Calculated properties

| crystal | case | theory | remark | lowest principal value of the elastic dipole tensor for q = -2, E_F = E_VBM (positive = expansive) [eV] | intermediate principal value of the force dipole tensor (elastic dipole, positive for dilation of the crystal) in the -2 charge state, E_F at the valence band top [eV] | maximum eigenvalue of the elastic dipole tensor P_ij for q = -2 and E_F = E_VBM (positive = expansive) [eV] |
|---|---|---|---|---|---|---|
| monoclinic HfO2 | Al–Ta defect pair (Al_Hf–Ta_Hf), in its lowest form at each charge | HSE | the pair may not be bound; the supercell may bias an open shell's anisotropy; not checked against measurements | -16.1 | -3.9 | 1.3 |